First-principles data

Formula  Space group  System  Method  IP_HSE06 [eV]  Depth of the HSE06 conduction band minimum below the vacuum level [eV]
CaCdO2  I41/amd  (001) surface, against: water  HSE06, with the vacuum from r2SCAN  4.85  2.30
ilmenite sodium bismuthate(0001) surface  R-3, No. 148  against: water  HSE06, with the vacuum from r2SCAN+rVV10  6.86  4.18
O1-NiO2  P-3m1  (0001) surface  HSE06, with the vacuum from r2SCAN+rVV10  9.39  6.91